Relaxed structures from a DFT study of CH2 on Te's site in free-standing monolayer 2H-MoTe2

They can include metastable forms and reference structures, such as a clean host or a free molecule. Learned potentials proposed many of the starting structures, and made any amorphous part.

A slab (CH2Mo36Te71, charge -2), relaxed in HSE06:
110
Lattice="21.0747 0 0 -10.5374 18.2512 0 0 0 20" pbc="T T F"
Te -0.103 1.971 7.886
Te 17.501 1.993 8.123
Te 8.721 17.205 8.125
Te 7.057 2.032 8.164
Te 10.547 2.02 8.195
Te 14.03 2.013 8.185
Te -1.729 5.031 8.165
Te 5.329 5.106 8.171
Te 8.809 5.067 8.223
Te 12.31 5.07 8.209
Te 15.82 5.062 8.182
Te -3.491 8.089 8.216
Te 0.018 8.081 8.181
Te 3.53 8.141 8.166
Te 7.035 8.139 8.223
Te 10.553 8.121 8.208
Te 14.067 8.114 8.217
Te -1.761 11.14 8.211
Te 1.748 11.136 8.221
Te -5.267 11.154 8.213
Te 5.265 11.167 8.195
Te 8.788 11.169 8.208
Te 12.304 11.166 8.215
Te -7.034 14.225 8.214
Te -3.526 14.199 8.209
Te -0.02 14.185 8.199
Te 3.484 14.182 8.193
Te 7.001 14.188 8.183
Te 10.536 14.211 8.179
Te -1.777 17.241 8.22
Te 1.729 17.221 8.192
Te 5.214 17.207 8.151
Te -8.802 17.28 8.159
Te -5.287 17.27 8.177
Te 3.486 2.141 8.279
Te 1.841 4.997 8.278
Mo 20.967 0.114 9.862
Mo 1.376 2.829 9.932
Mo 19.359 2.888 9.864
Mo 6.968 18.221 9.915
Mo 3.501 0.016 9.952
Mo 6.993 0.031 9.984
Mo 10.54 0.001 9.987
Mo 8.803 3.005 9.99
Mo 12.297 3.03 9.985
Mo 15.798 3.027 9.953
Mo 5.417 3.127 9.979
Mo 17.587 6.028 9.969
Mo 0.011 6.068 9.956
Mo 7.051 6.1 9.992
Mo 10.568 6.096 9.995
Mo 14.077 6.073 9.987
Mo 3.66 6.173 9.98
Mo -5.25 9.123 9.998
Mo -1.726 9.106 9.988
Mo 1.766 9.087 9.987
Mo 8.807 9.147 9.995
Mo 12.303 9.132 9.998
Mo 5.248 9.165 9.991
Mo -7.019 12.185 9.996
Mo -3.518 12.166 9.997
Mo -0.014 12.167 9.992
Mo 3.513 12.171 9.988
Mo 7.016 12.18 9.984
Mo 10.543 12.198 9.985
Mo -5.271 15.248 9.985
Mo -1.766 15.198 9.991
Mo 1.734 15.198 9.984
Mo 5.242 15.207 9.966
Mo 8.763 15.21 9.951
Mo 12.256 15.26 9.965
Mo 3.496 18.229 9.967
C -0.283 1.865 11.076
H 0.702 2.436 11.514
Te 3.45 2.131 11.626
Te 1.816 4.969 11.63
Te 17.592 1.993 11.698
Te -1.694 4.909 11.695
Te 5.26 17.233 11.747
Te 8.767 17.283 11.694
Te -8.888 17.371 11.695
Te 7.046 2.031 11.805
Te 10.553 2.018 11.781
Te 14.064 2.01 11.753
Te 15.839 5.036 11.76
Te 5.318 5.099 11.799
Te 8.806 5.063 11.763
Te 12.318 5.062 11.771
Te 0.018 8.048 11.773
Te -3.478 8.06 11.758
Te 3.526 8.131 11.806
Te 7.032 8.138 11.763
Te 10.55 8.12 11.785
Te 14.069 8.104 11.775
Te -1.757 11.133 11.775
Te 1.751 11.132 11.759
Te -5.267 11.156 11.784
Te 5.269 11.175 11.781
Te 8.787 11.181 11.77
Te 12.296 11.176 11.775
Te -3.532 14.208 11.775
Te -0.013 14.19 11.78
Te 3.5 14.197 11.767
Te 7.017 14.219 11.752
Te 10.524 14.242 11.758
Te -7.054 14.253 11.754
Te -1.78 17.246 11.756
Te 1.749 17.228 11.768
Te -5.317 17.286 11.77
H -0.588 1.689 12.114

A slab (CH2Mo36Te71), relaxed in rev-vdW-DF2:
110
Lattice="21.2289 0 0 -10.6145 18.3848 0 0 0 20" pbc="T T F"
Te 0.005 2.046 7.917
Te 17.696 2.044 8.122
Te -1.764 5.098 8.128
Te -0.002 8.178 8.145
Te -8.851 17.373 8.128
Te -5.302 17.358 8.145
Te 5.298 17.358 8.136
Te 8.849 17.368 8.121
Te 3.522 2.05 8.151
Te 7.069 2.044 8.173
Te 10.613 2.045 8.172
Te 14.155 2.044 8.163
Te 1.767 5.089 8.151
Te 5.307 5.107 8.154
Te 8.845 5.109 8.179
Te 12.385 5.108 8.177
Te 15.923 5.11 8.151
Te -3.538 8.163 8.173
Te 3.536 8.164 8.173
Te 7.078 8.17 8.18
Te 10.617 8.173 8.178
Te 14.154 8.172 8.179
Te -5.311 11.233 8.178
Te -1.774 11.234 8.174
Te 1.768 11.233 8.173
Te 5.309 11.233 8.173
Te 8.848 11.236 8.177
Te 12.385 11.236 8.18
Te -7.083 14.303 8.173
Te -3.542 14.296 8.174
Te -0.004 14.297 8.17
Te 3.535 14.296 8.169
Te 7.079 14.301 8.164
Te 10.618 14.299 8.151
Te -1.771 17.363 8.173
Te 1.765 17.363 8.169
Mo 17.691 0 9.926
Mo -0.001 0.146 9.876
Mo -1.643 2.99 9.876
Mo 1.626 2.981 9.91
Mo -0.005 6.125 9.938
Mo -7.082 18.382 9.938
Mo 10.612 0.004 9.981
Mo 5.286 3.078 9.97
Mo 8.841 3.063 9.984
Mo 12.388 3.062 9.98
Mo 15.944 3.073 9.953
Mo 3.54 6.103 9.97
Mo 7.064 6.121 9.985
Mo 10.616 6.131 9.989
Mo 14.165 6.123 9.981
Mo 17.704 6.095 9.962
Mo -5.303 9.188 9.987
Mo -1.761 9.181 9.975
Mo 1.758 9.18 9.975
Mo 5.304 9.189 9.984
Mo 8.849 9.192 9.989
Mo 12.383 9.192 9.991
Mo -7.078 12.263 9.987
Mo -3.543 12.254 9.985
Mo -0.003 12.255 9.982
Mo 3.54 12.253 9.981
Mo 7.077 12.262 9.98
Mo 10.616 12.27 9.981
Mo -5.313 15.333 9.975
Mo -1.772 15.319 9.981
Mo 1.766 15.319 9.979
Mo 5.31 15.333 9.967
Mo 8.865 15.336 9.953
Mo 12.361 15.348 9.962
Mo -3.555 18.381 9.975
Mo 3.55 18.381 9.967
C -0.136 1.965 11.047
H 0.82 2.514 11.503
Te 3.473 2.037 11.729
Te 17.778 2.048 11.718
Te -1.723 5.003 11.733
Te 1.731 5.053 11.729
Te 8.893 17.437 11.718
Te -8.912 17.455 11.733
Te 7.055 2.042 11.78
Te 10.617 2.043 11.792
Te 14.185 2.043 11.772
Te 5.293 5.098 11.798
Te 8.841 5.105 11.793
Te 12.393 5.103 11.791
Te 15.944 5.091 11.783
Te -3.523 8.137 11.779
Te -0.004 8.141 11.781
Te 3.527 8.153 11.781
Te 7.073 8.169 11.793
Te 10.615 8.172 11.802
Te 14.159 8.165 11.796
Te -5.309 11.234 11.797
Te -1.77 11.224 11.788
Te 1.767 11.226 11.786
Te 5.309 11.237 11.792
Te 8.847 11.246 11.792
Te 12.381 11.244 11.796
Te -7.098 14.329 11.779
Te -3.548 14.303 11.788
Te -0.001 14.299 11.791
Te 3.546 14.305 11.782
Te 7.092 14.327 11.772
Te 10.612 14.326 11.783
Te -5.335 17.375 11.781
Te -1.778 17.366 11.786
Te 1.778 17.367 11.782
Te 5.335 17.379 11.77
H -0.471 1.772 12.083

A slab (CH2Mo36Te71, charge -1, net moment 1 μB), relaxed in rev-vdW-DF2:
110
Lattice="21.2289 0 0 -10.6145 18.3848 0 0 0 20" pbc="T T F"
Te -0.055 2.011 7.887
Te 17.663 2.029 8.123
Te -1.759 5.086 8.136
Te 5.277 17.346 8.145
Te 8.819 17.346 8.122
Te -8.859 17.382 8.137
Te 7.09 2.042 8.164
Te 10.617 2.039 8.186
Te 14.142 2.034 8.174
Te 3.518 2.095 8.202
Te 1.805 5.063 8.203
Te 5.332 5.121 8.155
Te 8.855 5.106 8.201
Te 12.389 5.106 8.197
Te 15.924 5.104 8.167
Te -3.531 8.156 8.194
Te 0.006 8.162 8.16
Te 3.545 8.184 8.164
Te 7.081 8.18 8.201
Te 10.62 8.174 8.196
Te 14.158 8.172 8.201
Te -5.31 11.233 8.198
Te -1.775 11.228 8.192
Te 1.764 11.228 8.197
Te 5.305 11.239 8.186
Te 8.847 11.241 8.196
Te 12.387 11.239 8.201
Te -7.085 14.312 8.194
Te -3.547 14.297 8.192
Te -0.011 14.293 8.186
Te 3.523 14.291 8.184
Te 7.064 14.295 8.174
Te 10.613 14.303 8.167
Te -5.312 17.373 8.16
Te -1.778 17.362 8.197
Te 1.755 17.354 8.184
Mo 3.524 0.001 9.948
Mo -0.048 0.132 9.874
Mo 1.5 2.908 9.916
Mo -1.678 2.957 9.874
Mo -0.007 6.115 9.949
Mo 7.052 18.37 9.93
Mo 7.054 0.012 9.989
Mo 10.614 0.001 9.997
Mo 8.848 3.045 9.998
Mo 5.374 3.109 9.979
Mo 12.389 3.054 9.996
Mo 15.926 3.059 9.964
Mo 7.078 6.129 9.998
Mo 10.625 6.134 10.006
Mo 14.17 6.12 9.998
Mo 17.71 6.081 9.974
Mo 3.611 6.164 9.98
Mo -5.298 9.188 10.006
Mo -1.752 9.177 9.991
Mo 1.769 9.166 9.989
Mo 5.292 9.205 9.998
Mo 8.856 9.199 10.006
Mo 12.385 9.193 10.009
Mo -7.075 12.267 10.005
Mo -3.544 12.253 10.004
Mo -0.01 12.255 9.999
Mo 3.539 12.256 9.997
Mo 7.07 12.266 9.996
Mo 10.616 12.276 9.997
Mo -5.313 15.343 9.99
Mo -1.775 15.313 9.999
Mo 1.756 15.313 9.995
Mo 5.297 15.326 9.98
Mo 8.844 15.327 9.964
Mo 12.353 15.36 9.974
Mo 3.538 18.374 9.98
C -0.204 1.924 11.078
H 0.763 2.48 11.527
Te 17.755 2.031 11.724
Te 3.47 2.084 11.696
Te -1.715 4.975 11.734
Te 1.771 5.026 11.696
Te 8.868 17.425 11.725
Te -8.932 17.476 11.733
Te 7.072 2.041 11.814
Te 10.62 2.038 11.81
Te 14.176 2.033 11.789
Te 5.315 5.111 11.819
Te 8.849 5.101 11.802
Te 12.397 5.099 11.805
Te 15.948 5.081 11.794
Te -3.514 8.126 11.79
Te 0.006 8.121 11.792
Te 3.535 8.168 11.815
Te 7.073 8.177 11.801
Te 10.617 8.173 11.819
Te 14.164 8.163 11.811
Te -5.308 11.235 11.815
Te -1.771 11.217 11.805
Te 1.764 11.218 11.795
Te 5.306 11.243 11.81
Te 12.382 11.249 11.81
Te 8.845 11.251 11.805
Te -7.103 14.343 11.79
Te -3.554 14.306 11.804
Te -0.008 14.295 11.81
Te 3.537 14.303 11.799
Te 7.08 14.325 11.788
Te 10.605 14.335 11.793
Te -5.348 17.393 11.792
Te -1.786 17.367 11.795
Te 1.771 17.361 11.799
Te 5.321 17.371 11.782
H -0.543 1.731 12.113

A slab (CH2Mo36Te71, charge -2), relaxed in rev-vdW-DF2:
110
Lattice="21.2289 0 0 -10.6145 18.3848 0 0 0 20" pbc="T T F"
Te -0.083 1.995 7.864
Te 7.101 2.042 8.142
Te 17.643 2.015 8.104
Te -1.747 5.072 8.137
Te 5.356 5.133 8.147
Te 3.549 8.192 8.14
Te 5.263 17.337 8.132
Te 8.799 17.338 8.106
Te -8.862 17.399 8.135
Te 10.619 2.035 8.179
Te 14.136 2.027 8.159
Te 3.516 2.138 8.244
Te 1.842 5.042 8.242
Te 8.863 5.102 8.199
Te 12.395 5.103 8.19
Te 15.935 5.096 8.166
Te -3.521 8.15 8.191
Te 0.014 8.144 8.159
Te 7.081 8.186 8.2
Te 10.624 8.175 8.186
Te 14.166 8.172 8.196
Te -5.307 11.234 8.193
Te -1.775 11.222 8.187
Te 1.761 11.218 8.196
Te 5.303 11.242 8.177
Te 8.849 11.245 8.188
Te 12.392 11.244 8.196
Te -7.085 14.324 8.189
Te -3.551 14.299 8.187
Te -0.018 14.288 8.177
Te 3.514 14.287 8.17
Te 7.055 14.292 8.157
Te 10.612 14.315 8.163
Te 1.746 17.348 8.172
Te -5.322 17.389 8.159
Te -1.788 17.364 8.197
Mo 21.141 0.128 9.867
Mo 1.418 2.865 9.928
Mo 19.524 2.919 9.866
Mo 7.034 18.361 9.916
Mo 3.524 0.012 9.952
Mo 7.049 0.028 9.986
Mo 8.85 3.029 9.992
Mo 12.394 3.047 9.986
Mo 15.915 3.039 9.953
Mo 5.442 3.133 9.98
Mo -3.506 6.077 9.97
Mo 0.006 6.11 9.952
Mo 7.09 6.134 9.993
Mo 10.634 6.138 9.996
Mo 14.175 6.118 9.989
Mo 3.667 6.212 9.98
Mo -5.288 9.187 10
Mo -1.746 9.172 9.987
Mo 1.78 9.153 9.985
Mo 5.278 9.213 9.99
Mo 8.864 9.205 9.995
Mo 12.387 9.194 10
Mo -7.07 12.275 9.999
Mo -3.544 12.253 9.998
Mo -0.014 12.255 9.992
Mo 3.537 12.259 9.987
Mo 7.068 12.272 9.984
Mo 10.617 12.281 9.987
Mo -1.777 15.309 9.992
Mo 1.749 15.308 9.984
Mo 5.288 15.318 9.966
Mo 8.822 15.326 9.952
Mo -8.873 15.372 9.968
Mo -5.313 15.35 9.987
Mo 0.001 18.381 9.988
Mo 3.527 18.369 9.967
C -0.26 1.892 11.093
H 0.724 2.464 11.535
Te 17.734 2.014 11.719
Te 3.476 2.128 11.664
Te -1.705 4.95 11.723
Te 1.814 5.013 11.664
Te 8.844 17.415 11.717
Te -8.948 17.494 11.723
Te 7.089 2.041 11.831
Te 10.626 2.034 11.8
Te 14.17 2.023 11.781
Te 5.344 5.127 11.824
Te 8.859 5.098 11.789
Te 12.403 5.095 11.793
Te 15.955 5.07 11.778
Te -3.506 8.119 11.785
Te 0.014 8.11 11.79
Te 3.544 8.183 11.831
Te 7.076 8.187 11.787
Te 10.62 8.174 11.809
Te 14.169 8.162 11.799
Te -5.306 11.235 11.807
Te -1.77 11.214 11.799
Te 1.764 11.214 11.781
Te 5.306 11.249 11.798
Te 8.846 11.257 11.792
Te 12.384 11.254 11.797
Te -3.556 14.308 11.798
Te -0.011 14.292 11.802
Te 3.53 14.301 11.788
Te 7.069 14.323 11.779
Te 10.6 14.345 11.777
Te -7.105 14.352 11.783
Te -5.353 17.406 11.79
Te -1.79 17.368 11.782
Te 1.767 17.354 11.789
Te 5.308 17.363 11.767
H -0.584 1.709 12.136
